## amorphous SiO₂ slab carrying 4.1 F atoms per nm² of surface, etch step (*O)2SiF2 + HF(g) → (*O)SiF3 + *OH (HF breaking the Si-O back bond; once the site has reacted with 1 HF), 1.45 nm² slab cell, reaction at the Si with starting bonds of 1.56 and 1.57 Å to F and 1.60 and 1.60 Å to O, of which the 1.60 Å one is cleaved
RPBE//r²SCAN+rVV10 results
remark: not checked against measurements; one patch of a glass that a learned potential made; one site of one small amorphous model; the surface is metastable, as it has a lower form
ΔE_ads prior to reaction (< 0 when bound): 0.15 eV
E(product) − E(separated reactants): 0.04 eV
ΔE_r for the best of the sites examined (separated reactants to product): -0.25 eV

## 4H-SiC in No. 186, defect pair of boron replacing carbon and arsenic replacing silicon, on the quasi-cubic site of C and the quasi-cubic site of Si, net spin 1 μB at charge +1 and 0 μB at charge 0
HISS results
remark: such values missed their lab check
Franck–Condon energy E_FC in final charge state +1, from the ground-state geometry of initial charge state 0: 0.38 eV
mean number of phonons emitted (Huang–Rhys factor) on relaxing in charge state +1 from the charge 0 geometry: 5.7
effective mode energy in charge state +1, one-dimensional +1/0 configuration coordinate: 59 meV
Franck–Condon energy E_FC in final charge state 0, from the ground-state geometry of initial charge state +1: 0.49 eV
mean number of phonons emitted (Huang–Rhys factor) on relaxing in charge state 0 from the charge +1 geometry: 6.5
effective mode energy in charge state 0, one-dimensional +1/0 configuration coordinate: 69 meV

## HfZrO4 in Pc, W on Hf's site next to Y on Hf's site, polar orthorhombic phase, Hf and Zr in alternate (001) planes, charge 0, spin 1/2, about C1 symmetry, nucleus: Y with 7 O at 2.15 to 2.36 Å, part of the defect, 3.8 Å from the atom with the most spin
r²SCAN on HSE06 geometries results
Voronoi spin population of the atom: 0.002 electrons

## the gas-phase dissociative electron attachment e⁻ + BMe2(CH2tBu) → BMe(CH2tBu)⁻ + CH3
CCSD(T)//ωB97X-D3(BJ) results
remark: not checked against measurements
thermochemical onset at 0 K: 3.99 eV

## decomposition of surface-bound MoOF₄ to surface-bound MoOF₃ and F on Mo(110) with 14.3 coadsorbed Zn atoms per nm², surface cell area 1.12 nm²
rev-vdW-DF2 results
remark: this method missed its lab check on clean surfaces' barriers; DFT didn't follow the whole path
transition-state energy relative to the adsorbed reactant: 0.69 eV
transition-state level on the energy profile, with the gas-phase reactant as zero: -0.52 eV

## AlN, defect pair of a vacant aluminum site and zinc replacing aluminum, total magnetic moment 2 μB for q = 0 and 3 μB for q = -1
DD-r²SCAN results
remark: the spin is unsure; may be a broken-symmetry spin state; such values missed their lab check
vertical photoluminescence energy for electron capture at charge 0: 3.92 eV
vertical electron photoionization energy of the defect in charge state -1: 5.22 eV
E_em for hole capture at q = -1 (vertical, if radiative): 1.42 eV
vertical photoionization energy for hole emission from charge state 0: 2.72 eV

## monoclinic HfO₂, defect pair of an interstitial copper atom and scandium replacing hafnium, N↑ − N↓ equivalent to 0 μB at q = 0 and 1 μB at q = -1, higher-lying local minimum at q = 0
DD-r²SCAN + one-dimensional multiphonon theory with HSE06 coupling results
remark: one charge is never the lowest (negative U); from an extrapolated curve; near or past the s-wave limit, so it only shows fast capture; such values missed their lab check badly, and real capture can be far faster
direct NMP electron capture cross section, 300 K, charge state 0: 4.7e-14 cm²

## Pt-substitutional Mn in freestanding ML 1T-PtSe₂
dielectric-dependent range-separated hybrid r²SCAN results
remark: a charge is only barely stable
lowest-energy charge state for a mid-gap Fermi level: 0.00 e
most positive stable charge state: 1 e
lowest stable charge state: -1 e